Simulation summary

Ge₂Si₃ (R3m, no. 160) by PBE => lattice parameter along the a axis 3.950 Å, c lattice constant 48.35 Å
Sn2STe (Cm), (010) surface, 8.5 Å film by PBEsol => ionization energy 4.55 eV